Computed values

## monoclinic HfO2 (space group P21/c), complex of a Sn-on-Hf substitution and a vacant O site (SnHf–VO), on the O site with 3 Hf neighbours at a mean 2.08 Å, net spin 0 μB at charge +2 and 1 μB at charge +1, in a metastable form at charge +2
DFT-r2SCAN results
remark: one charge is never the lowest (negative U); the host also self-traps holes; such barriers missed their lab check, and real ones can be far lower
Eb,p (classical, CC diagram, q = +1 before capture): 0.22 eV
non-radiative hole-capture barrier by Marcus theory, starting from charge state +1: 0.17 eV